Compound; Symmetry; Functional; Conduction-band effective mass [m₀]
ZnGa2Cl6; C2/c; r²SCAN+rVV10; 1.50